First-principles data

At the r2SCAN+rVV10 level, one K atom on free-standing monolayer 1H-MoS2 with two neighbouring empty S columns (where it lands) (remark: this method missed its lab check) shows a vertical distance from the sheet midplane of 3.34 Å. According to r2SCAN+rVV10, one Sr atom on free-standing nanoporous graphene with a pore made by removing one carbon hexagon, its 6 rim atoms replaced by N (at its landing site) (remark: this method missed its lab check) has a vertical distance from the sheet midplane of 0.00 Å. At the r2SCAN+rVV10 level, one Pt adatom on unsupported graphene with a four-atom hole (a C and its three first neighbours) whose 6 dangling bonds are each passivated by one H (at its landing site) (remark: this method missed its lab check) shows a vertical distance from the sheet midplane of 0.99 Å. At the rev-vdW-DF2 level, one yttrium atom on an unsupported 1H-NbS2 monolayer with a pair of sulfur vacancies stacked directly above one another in the two faces (transition-state structure for through-plane migration across the sheet) shows a vertical distance from the sheet midplane of 1.76 Å, a net Bader charge of Y of 1.72 e, a Hirshfeld-partitioned spin magnetization on Y of 0.00 Bohr magnetons, a total spin moment M_tot of 0 Bohr magnetons, a minimum Y–S distance of 2.67 Å and a minimum Y–Nb distance of 3.14 Å. According to r2SCAN+rVV10, one In atom on free-standing monolayer 1T-HfS2 with two S vacancies, one in each face and as close as they can be (at the transition state for passing through) has a vertical distance from the sheet midplane of 0.00 Å, a net Bader charge of In of -0.32 e, a minimum In–Hf distance of 2.67 Å and a deformation energy of the sheet of 1.77 eV. According to r2SCAN+rVV10, a single Ru adatom on freestanding 1H-MoS2 monolayer with a vertical O_S + O_S substitutional pair (transition-state structure for through-plane migration across the sheet) has a vertical distance from the sheet midplane of 0.25 Å, a net Bader charge of Ru of 0.28 e, a Hirshfeld-partitioned spin magnetization on Ru of 0.00 Bohr magnetons, a total spin moment M_tot of 0 Bohr magnetons, a minimum Ru–S distance of 2.23 Å and a minimum Ru–Mo distance of 2.34 Å. According to r2SCAN+rVV10, single Rh atom on freestanding pristine monolayer 1H-MoSe2 (at its landing site) (remark: this method missed its lab check) has a vertical distance from the sheet midplane of 2.80 Å. At the r2SCAN+rVV10 level, single Mo atom on freestanding 1T-HfS2 monolayer with two S vacancies at nearest sites on opposite faces (transition-state structure for through-plane migration across the sheet) shows a vertical distance from the sheet midplane of 1.08 Å, a net Bader charge of Mo of -0.28 e, a minimum Mo–Hf distance of 2.49 Å, a minimum Mo–S distance of 2.52 Å and a deformation energy of the sheet of 1.29 eV.